DFT results

Q: What does PBE give for GeSi2O6 (C2) (biaxial ε∥ = +1%, (001) plane)?
A: The mean atomic volume is 13.9 Å3/atom.

Task: estimate the PBEsol result for spinel Ni3O4 ((001) biaxial strain, ε∥ = +3%, ε⊥ = 0).
Answer: average nearest-neighbour interatomic distance 1.930 angstrom, min. O–1NN distance 1.926 angstrom and distance from O to its farthest first-shell neighbor 1.965 angstrom